crystal & functional & remark & result \\
\hline
amorphous As9Se91 & r2SCAN with HSE06's shift & a learned potential made the glass; this method failed a lab check: Tauc gap, between like materials & calculated Tauc gap energy E$_T$ 1.56 eV \\
non-crystalline Si$_{0.62}$Al$_{0.2}$B$_{0.12}$P$_{0.06}$O$_{1.87}$ & r2SCAN with HSE06's shift & a learned potential made the glass & calculated Tauc gap energy E$_T$ 7.35 eV; index of refraction at 633 nm 1.488 \\
amorphous As31Sb15Se54 & r2SCAN with HSE06's shift & a learned potential made the glass; this method failed a lab check: Tauc gap, between like materials & calculated Tauc gap energy E$_T$ 1.37 eV \\
non-crystalline Ge$_{0.16}$Sb$_{0.16}$Se$_{0.68}$ & r2SCAN with HSE06's shift & a learned potential made the glass; this method failed a lab check: Tauc gap, between like materials & calculated Tauc gap energy E$_T$ 1.61 eV \\